TiTaNb (space group Fmm2, no. 42), (113) surface plane | r2SCAN meta-GGA | surface energy per unit area 2.2 J m⁻²
Zr$_{5}$Sb$_{3}$ (space group Pnma, no. 62) | r2SCAN+rVV10 | rigidity modulus 48 GPa | Young's modulus of elasticity 127 GPa